According to ωB97M-V without VV10//ωB97X-D3(BJ), gaseous SO2F (name: fluorodioxosulfur) has a dipole moment of 1.22 D.

According to transition-state theory on r2SCAN+rVV10, the reaction O-H* + HfCp(NMe2)3 → O-Hf(C5H5)(NMe2)2* + HNMe2 (HfCp(NMe2)3 = (cyclopentadienyl)tris(dimethylamido)hafnium) at a full inhibitor layer of benzenethiol (bound by PhSH + OH* → C6H5S* + H2O; 4.2 per nm²) on amorphous HfO₂ film surface with an areal OH density of 6.7/nm² (1.19 nm² cell, gas at 10 Pa) (remark: not checked against measurements; a higher saddle may lie on the way; a surface atom is drawn up, over an unknown barrier; an unconfirmed saddle; one patch of a glass that a learned potential made; the separated products may be too high; with estimated vibrations) has a log10 of the net turnover frequency in s⁻¹ at 150 °C, neglecting competing reactions of -36.5, a log10 of the net turnover frequency in s⁻¹ at 250 °C, neglecting competing reactions of -30.9 and a log10 of the net turnover frequency in s⁻¹ at 350 °C, neglecting competing reactions of -27.1.

According to r²SCAN, NP-LaPdSn (r2SCAN structure, axes b < a < c) has a ρ₀λ product along a (constant mean free path approximation) of 24.8 ×10⁻¹⁶ Ω m², a (ρ₀λ)_b, constant mean free path of 14.8 ×10⁻¹⁶ Ω m², a resistivity–mean free path product for transport along c, constant-λ approximation of 25.7 ×10⁻¹⁶ Ω m² and a ρ0λ from the directionally averaged conductivity in the constant-mean-free-path approximation of 20.4 ×10⁻¹⁶ Ω m².

According to r²SCAN, the hydrogen interstitial in MgO (in its lowest form at each charge) (remark: not checked against measurements) has a lowest principal value of the elastic dipole tensor for q = +1, EF = E_VBM (positive = expansive) of 1.5 eV, a middle eigenvalue of the elastic dipole tensor, charge state +1, EF at the valence band maximum (positive for lattice expansion) of 6.9 eV and a highest elastic dipole principal value for the defect with charge +1, Fermi level at the top of the valence band (expansion positive) of 6.9 eV.

At the PBEsol on r2SCAN geometries level, vanadium interstitial in amorphous Ru₅₀Ta₅₀ (relaxed from the largest voids, mean over sites) (remark: the same calculation in r2SCAN missed its lab check; a learned potential made the glass; single hops understate the barrier to diffusion) shows an energy barrier of the most facile single hop of 1.29 eV.

At the r2SCAN+rVV10 level, initially bare Al(111), after adsorbing 3.6 N per nm² (0.83 nm² cell) (remark: a rebuilt layer, which a real surface needn't reach) shows a mean Bader charge per added nitrogen atom bonded to 3 Al of -2.41 e and a mean bonded N-Al interatomic distance, added N attached to 3 Al of 1.812 Å.

At the PBEsol on HSE06 geometries level, the model's 2 O atoms bonded to two Hf and one Si in the amorphous SiO2 on the channel's upper face in a stack of HfO₂ on Si(001) with a nitrided SiO₂ interfacial layer (remark: atoms' shifts narrowly missed their lab check; one small model of the interface) shows an average initial-state O 1s BE shift vs. the mean BE inside a-SiO₂ on the channel's top face of 0.14 eV, a minimum initial-state ΔBE(O 1s) vs. the interior average of the amorphous SiO₂ on top of the channel of -0.33 eV and a maximum initial-state (IS) O 1s core-level binding-energy shift, with zero at the mean line inside the a-SiO₂ film on the top surface of the channel of 0.60 eV.

At the RPBE//rev-vdW-DF2 level, the reaction MoCp(CO)2(NO)* → MoCp(CO)(NO)* + CO* on Mo(110) precovered with 1.7 (Cp) per nm² (1.75 nm² cell) (remark: an adsorbed state may be short-lived; it may split as it lands) shows a transition-state energy relative to the adsorbed reactant of 0.34 eV.

At the transition-state theory on HSE06-D3(BJ)//r2SCAN+rVV10 level, the reaction O-H* + Si3H8 → O-SiH2(SiH3)* + SiH4 on amorphous SiO2 with 4.1 OH per nm² (1.45 nm² cell, gas at 10 Pa) (remark: r2SCAN+rVV10 missed its lab check on sticking probabilities; one patch of a glass that a learned potential made; the slab has a lower form; with estimated vibrations) shows a log10 of the net turnover frequency in s⁻¹ at 150 °C, neglecting competing reactions of -14.1, a log10 of the net turnover frequency in s⁻¹ at 250 °C, neglecting competing reactions of -11.6, a log10 of the net turnover frequency in s⁻¹ at 350 °C, neglecting competing reactions of -10.0 and a log10 of the net turnover frequency in s⁻¹ at 450 °C, neglecting competing reactions of -8.7.

At the r²SCAN level, a free-standing (010) slab, 0.91 nm thick, of TiSi (No. 62) (5 atomic layers, 300 K, current along [001]) (remark: not checked against measurements; very sensitive to the Fermi level) shows a ballistic conductance per unit width of 1.83 G₀/nm, a ballistic conductance per unit area of 0.156 ×10¹⁵ S/m², a ballistic conductance per area normalized to the bulk value of 0.674 and a ratio of electrical conductivity to that of the bulk for a common constant relaxation time of 0.350.

According to ωB97X-D3(BJ), gaseous AlOF⁺ (doublet, cation of: fluorooxoaluminium) has a zero-point vibrational energy (ZPVE) of 0.136 eV.

At the RPBE//r2SCAN+rVV10 level, the reaction Al(CH3)3(g) → Al(CH3)2* + CH3* (dissociative adsorption; Al(CH3)2 goes to the Al rest atom and CH3 to the Al adatom) at an adatom and the nearest rest atom (bare Al and bare Al) on clean AlN(0001)-2×2 with Al adatoms (1.00 nm² cell) (remark: not checked against measurements) shows a reaction energy ΔE (separated reactants → product) of -1.49 eV.

At the optB88-vdW//rev-vdW-DF2 level, the bond scission of adsorbed SiH₂N(CH₃)₂ that gives N(CH₃)₂* and SiH₂* on the Si-terminated (101̄2) surface of NbSi₂ (remark: the same calculation in rev-vdW-DF2 missed its lab check; the barrier may be too low, as DFT didn't follow the whole path) shows a transition-state energy relative to the adsorbed reactant of 0.50 eV.

At the HSE06 on r2SCAN+rVV10 geometries level, a 5-layer stack of BN in Ab Ca Bc Ab Ba stacking (sites lettered from the bottom, anions in capitals) (remark: not checked against measurements) shows a V_2 − V_1 (mean electrostatic potential at each layer's atoms, layers numbered from the bottom) of -91.2 mV, a V_3 − V_2 (mean electrostatic potential at each layer's atoms, layers numbered from the bottom) of -116.8 mV, a V_4 − V_3 (mean electrostatic potential at each layer's atoms, layers numbered from the bottom) of -117.0 mV and a V_5 − V_4 (mean electrostatic potential at each layer's atoms, layers numbered from the bottom) of -22.5 mV.

According to HSE06 + Boltzmann transport with a constant mean free path, Hf₂PbC MAX phase (r2SCAN structure) (remark: the same calculation in r2SCAN missed its lab check; so anisotropic that a polycrystal's value can lie far from the mean) has an ordinary RH at 295 K (H ∥ a, low-field limit, negative if electron-like) of -1.77 ×10⁻¹⁰ m³/C, a 295 K low-field ordinary Hall coefficient (B along c, electrons negative, holes positive) of -1.45 ×10⁻¹⁰ m³/C and a directionally averaged low-field Hall coefficient R0 at T = 295 K of -1.67 ×10⁻¹⁰ m³/C.

According to r²SCAN, Mn solute at a Σ27 [11̄0](115) symmetric tilt GB in FCC Cu (substituting for Cu 2.6 Å from the boundary plane, one solute atom per 1.00 nm²) (remark: this method missed its lab check) has a solute binding energy relative to a substitutional site in bulk Cu, negative if bound of 0.00 eV.

According to PBEsol ΔSCF on r2SCAN+rVV10 geometries, an O atom (bonded to C; one of 4 alike) of intact adsorbed Mo(CO)6 on (2×2) phase of fcc-site O on Ir(111) at 1/4 ML coverage (coverage 0.98 per nm²) (remark: not checked against measurements; partly dissociated, with a bond stretched by over 18%; at best metastable, as a reacted form is lower; a bond of the surface opens) has a shift in oxygen 1s binding energy, referred to the vacuum level by adding the adsorbate-free surface's work function, from that of oxygen bonded to carbon in molybdenum hexacarbonyl vapor of -1.54 eV.

At the scalar-relativistic r2SCAN level, a single gas-phase pair of neutral Ar and Cd atoms (lowest electronic state found, relative to the separate atoms) (remark: not checked against measurements) shows a potential energy of interaction with the atoms 0.7 Å apart of 544.3 eV, a potential energy of interaction with the atoms 0.8 Å apart of 325.8 eV, a potential energy of interaction with the atoms 0.9 Å apart of 203.0 eV, a potential energy of interaction with the atoms 1 Å apart of 132.0 eV, a potential energy of interaction with the atoms 1.1 Å apart of 88.74 eV and a potential energy of interaction with the atoms 1.2 Å apart of 60.77 eV.

According to GGA-PBEsol, the band of the antisymmetric Zr-F stretch of F bonded to three Zr (mixed with the Zr-F stretch of F bonded to two Zr; 3 modes per cell) on fluorinated monoclinic ZrO2(-111), with 18.0 F per nm² (1.3 nm² cell) (remark: not checked against measurements) has an IR intensity per cell with the field normal to the surface of 4.7 km/mol.

At the GGA-PBEsol level, adsorbed atomic H on the (111) surface of Pt (Fm-3m) (unreconstructed, with the A step (close-packed, with a square microfacet), on the vicinal (557) surface with terraces 13.6 Å wide, one H per 8.3 Å of step, with H at the step, bonded to 2 Pt of the step's edge) (remark: converged only to about 0.04 eV) shows a ΔΦ relative to the clean surface of 0.03 eV.

At the LC-ωPBE-D3(BJ)/SMD//B3LYP-D4 with no outer waters level, the aqueous conversion of [In(C4H3O4)(OH)(H2O)4]⁺ (octahedral, singlet, ligand bound by 1 carboxyl O, protonated at carboxyl O) to [In(C4H3O4)(OH)(H2O)5]⁺ (pentagonal bipyramidal, singlet, ligand bound by 1 carboxyl O, protonated at carboxyl O) (balanced by liquid water; ligand, in any protonation state: maleate) (remark: not checked against measurements) shows a standard Gibbs free energy change at 25 °C of 20.0 kJ/mol.

At the r2SCAN on r2SCAN+rVV10 geometries level, an F atom (bonded to C; F-C 1.38 Å; one of 2 alike) of intact adsorbed hexafluorobutadiene on bare α-Al2O3(0001) (coverage 0.73 per nm²) shows an initial-state Bader charge of F (no core hole) of -0.67 e, a Bader charge on core-ionised F, counting the hole's positive charge of 0.06 e and a number of electrons gained by the adsorbate on core-hole formation from Bader analysis, which overestimates the charge transfer of 0.16.

At the HSE06 + a hydrogenic model with r2SCAN's band mass level, a zirconium atom occupying a zinc lattice site in ZnInGaO₄ (No. 160) (remark: less sure for a partly filled d or f shell; the host's gap may be too narrow) shows a (2+/1+) level relative to the valence band maximum of 2.93 eV, a (2+/1+) level's depth below the conduction band minimum of 0.11 eV, a (1+/0) level relative to the valence band maximum of 3.01 eV and a (1+/0) level's depth below the conduction band minimum of 0.03 eV.

At the r²SCAN level, a magnesium atom occupying a silicon lattice site in TiSi₂ (No. 70) shows a partial charge on magnesium from Bader analysis of 1.53 e, a magnetic moment on the Mg atom of 0.0 Bohr magnetons, a relaxation volume of 8.3 Å³, a minimum Mg-Si distance of 2.61 Å and a minimum Mg-Ti distance of 2.65 Å.

According to ωB97M-V/SMD//B3LYP-D4, the aqueous cleavage of the Si-O bond of SiH-O at a corner of the cage Si4O6, whose other corners bear H (a cluster model of hydrogen silsesquioxane) by water (3 further explicit waters, in pure water, associative path) (remark: this method missed its lab check) has a Gibbs free energy of the reactant complex relative to the separated reactants at 25 °C of 27.4 kJ/mol, a ΔG for forming the first intermediate, an adduct, from the separate reactants at 25 °C of 22.3 kJ/mol, a ΔG(separated reactants → adduct Int2) at 25 °C of 52.9 kJ/mol and a ΔG of the product complex vs. separated reactants (25 °C) of -53.6 kJ/mol.

According to r2SCAN with semicore states, an O atom (bonded to 1 In, 1 Ga and 1 Zn at 1.83 to 2.19 Å) in amorphous 2:2:1 indium-gallium-zinc oxide (defect-free, quenched sample 1) (remark: such values missed their lab check; a learned potential made the glass; the sign means little, as η is near 1) has a C_Q (e²qQ/h) of ¹⁷O of 5.21 MHz.

At the TASK level, Si dangling-bond defect of the N_2O≡Si type near the interface of Si₄O₅N₂ on Si(001) (1.9 Å into the amorphous Si4O5N2 from interface 1) (remark: one site in one model; the same calculation in HSE06 missed its lab check) shows a +1/0 CTL with respect to the VBM of Si of 0.68 eV.

At the HSE06 level, V_O + N near the interface of a-HfO₂ on a-In₂O₃ (1.3 Å into the amorphous In2O3 from interface 1) (remark: one site in one model; one charge is only metastable; the glass itself may hold the carrier; this method missed its lab check) shows a Fermi level above the amorphous In₂O₃ VBM at which charge states 0 and -1 have equal formation energy of 2.05 eV.

According to PBEsol + transition-state theory with r2SCAN vibrations, YSi (No. 63) (stoichiometric crystal) (remark: the same calculation in r2SCAN missed its lab check on diffusion in compounds; a lower path may exist) has an Arrhenius activation energy of the b-axis net-transport diffusion coefficient (not the tracer one) of Si at 300 °C of 4.16 eV, a log10 D_Si (cm²/s) at 100 °C, ∥ b, net transport, not tracer of -56.0, a log10 D_Si (cm²/s) at 300 °C, ∥ b, net transport, not tracer of -36.3 and a log10 D_Si (cm²/s) at 400 °C, ∥ b, net transport, not tracer of -30.9.

At the r2SCAN+rVV10 level, the reaction [C6H15O3Si]* + Hf(OtBu)4 → OtBu* + [C6H15O3Si]Hf(OtBu)3* (Hf(OtBu)4 = tetrakis(tert-butoxo)hafnium) at a full inhibitor layer of trimethoxy(propyl)silane (bound by Si(nPr)(OMe)3 → SiC6H15O3* + ½ H2; 1.9 per nm²), less one molecule per cell, on clean (0001) surface of ruthenium (1.57 nm² cell) (remark: an unconfirmed saddle) shows a shorter forming-or-breaking Hf-O distance at the TS of 2.20 Å, a longer of the two Hf-O distances involved in the reaction at the transition state of 3.38 Å and a reacting O–Ru bond distance at the saddle point of 3.16 Å.

At the r²SCAN level, an In atom (neighbours O at 2.10, 2.13, 2.14, 2.20 and 2.31 Å; nearest metal Ga at 3.01 Å; 2.21 Å from the defect) at an O vacancy (charge +2; the missing O was bonded to 1 In and 2 Ga; nearest metals In at 2.2 Å, Ga at 3.0 Å, Ga at 3.0 Å, Zn at 3.1 Å and Ga at 3.4 Å) in amorphous 1:1:2 indium-gallium-zinc oxide (remark: not checked against measurements; a learned potential made the glass; without the cell's charged background, about 0.2 eV higher per unit of positive charge; with the core hole its sign may differ) shows an In 1s binding energy shift in the initial-state approximation, relative to the In mean in the pristine film of 0.50 eV and an initial-state In 1s core-level binding energy shift relative to the same atom in the defect-free structure of 0.72 eV.

According to rev-vdW-DF2, the band of the N-C stretch of CH3 bonded to N (mixed with the rock of CH3 bonded to C; the higher in wavenumber of 2 such; one mode per cell) at the reacting site after the step Hf(NEtMe)4 → Hf(NEtMe)3* + NEtMe* on bare β-Si3N4(0001) (1.5 nm² cell) (remark: the product may have lower forms) has an average length of the stretching bonds of 1.461 Å.